{"compound": "α-cristobalite SiO2(101) slab with single (Q3) silanols at a coverage of 4.9 nm⁻²", "system": "C atom (in C7H11Ru; bonded to 3 H and C; one of 2 alike) of the adsorbed product of the step O-H* + Ru(EtCp)(dmpd) → O-Ru(dmpd)* + EtCpH (dmpd = 2,4-dimethylpentadienyl), surface coverage 0.61 nm⁻²", "method": "r2SCAN ΔSCF on r2SCAN+rVV10 geometries", "remark": "not checked against measurements; the product may have lower forms", "core-level C 1s binding-energy shift (relative to C bonded to 3 H and C in gaseous Ru(EtCp)(dmpd), 1.52 Å from its heavy neighbour) [eV]": 0.25, "initial-state part of the C 1s shift (relative to C bonded to 3 H and C in gaseous Ru(EtCp)(dmpd), 1.52 Å from its heavy neighbour) [eV]": 0.84, "final-state (screening) part of the C 1s shift (relative to C bonded to 3 H and C in gaseous Ru(EtCp)(dmpd), 1.52 Å from its heavy neighbour) [eV]": -0.59}